Computed values

1. TiW4Se10 (P-3m1): HSE06 density of states N(E) averaged over approximately E_F ± 0.4 eV 0.310 states/eV per atom
2. NbTe2 (P6_3/mmc), +2% biaxial strain parallel to (0001), zero out-of-plane strain: vdW-DF2 density of states N(E) averaged over approximately E_F ± 0.4 eV 0.716 states/eV per atom
3. Pt2SiSn (Fdd2), using the Pt2GeSn cell parameters: HSE06 density of states N(E) averaged over approximately E_F ± 0.4 eV 0.310 states/eV per atom
4. IrCoNi2Al4 (Cm): r2SCAN (remark: doubtful: the cells may be in different spin or electronic states, so their differences needn't come from the stated change) density of states N(E) averaged over approximately E_F ± 0.4 eV 0.312 states/eV per atom, ΔE relative to the Pmm2 configuration -16.13 meV per atom
5. NbWMn4 (P-3m1), +3% biaxial strain in the (0001) plane: vdW-DF-C09 (remark: doubtful: the average over energy may be far from the value at the Fermi level itself, and can even change the other way) density of states N(E) averaged over approximately E_F ± 0.4 eV 1.460 states/eV per atom
6. MgCu2O3 (Pmmn): N12 density of states N(E) averaged over approximately E_F ± 0.4 eV 0.380 states/eV per atom
7. Y6Rh2Al5ZnGe4 (Amm2): r2SCAN density of states N(E) averaged over approximately E_F ± 0.4 eV 0.262 states/eV per atom
8. Hf2CrSi2 (C2/m), spin polarization neglected: r2SCAN density of states N(E) averaged over approximately E_F ± 0.4 eV 0.679 states/eV per atom, E − E(FM start) 213.5 meV per Cr atom
9. Sr2Ca2Ga3GeN4 (Pm), using the Sr2Ca2Si3GeN4 cell parameters: HISS density of states N(E) averaged over approximately E_F ± 0.4 eV 0.136 states/eV per atom
10. Zr4S2Se5Te (P3m1): optPBE-vdW density of states N(E) averaged over approximately E_F ± 0.4 eV 0.240 states/eV per atom
11. Pt4Ag2InGa (P4/mmm), +2% biaxial strain in the (001) plane, other dimensions held: MS-B86bl density of states N(E) averaged over approximately E_F ± 0.4 eV 0.294 states/eV per atom
12. ScCrO4 (Cmcm): LAK density of states N(E) averaged over approximately E_F ± 0.4 eV 0.356 states/eV per atom, near-E_F spin polarization 100 %, largest on-site spin moment 1.096 μB
13. N2Te3O (Cc): r2SCAN+D3(BJ) density of states N(E) averaged over approximately E_F ± 0.4 eV 0.201 states/eV per atom
14. HfZrPt12In2 (I4/mmm): r2SCAN+D3(BJ)-ATM density of states N(E) averaged over approximately E_F ± 0.4 eV 0.463 states/eV per atom
15. PbCa2CuSi2O8 (P-3m1): revTPSS density of states N(E) averaged over approximately E_F ± 0.4 eV 0.179 states/eV per atom, near-E_F spin polarization -99.77 %, largest on-site spin moment 0.715 μB
16. Sc4NiIn3 (P4/mmm), spin polarization neglected: PBEsol density of states N(E) averaged over approximately E_F ± 0.4 eV 0.757 states/eV per atom, ΔE relative to the ferromagnetic (FM) start 0.00 meV per Ni atom
17. TaCoTe2 (P21/c), at 6 GPa: vdW-DF3-opt2 density of states N(E) averaged over approximately E_F ± 0.4 eV 0.720 states/eV per atom
18. YZr4O10 (I4/m), applied [110]–[001] shear of +4.5%: PBEsol density of states N(E) averaged over approximately E_F ± 0.4 eV 0.512 states/eV per atom, strain energy 4.608 meV per atom, shear stress component 2.922 GPa
19. TiVB2 (P21/c): PBEsol density of states N(E) averaged over approximately E_F ± 0.4 eV 0.428 states/eV per atom
20. InSb4S7 (P-3m1): optPBE-vdW density of states N(E) averaged over approximately E_F ± 0.4 eV 0.241 states/eV per atom
21. CaAgBr4 (I4/mcm): optB88-vdW density of states N(E) averaged over approximately E_F ± 0.4 eV 0.425 states/eV per atom
22. Mo4Rh8Co3Ni (Cm), -1% biaxial strain parallel to (010): HSE06 density of states N(E) averaged over approximately E_F ± 0.4 eV 0.419 states/eV per atom, near-E_F spin polarization 18.77 %, largest on-site spin moment 2.223 μB
23. Y4GeBiSe2 (Imma), -1% biaxial strain in the (001) plane: PBEsol density of states N(E) averaged over approximately E_F ± 0.4 eV 0.287 states/eV per atom, strain energy 3.180 meV per atom, average in-plane normal stress (+ tensile, − compressive) -1.990 GPa
24. Cu12Si5 (R32): LAK density of states N(E) averaged over approximately E_F ± 0.4 eV 0.267 states/eV per atom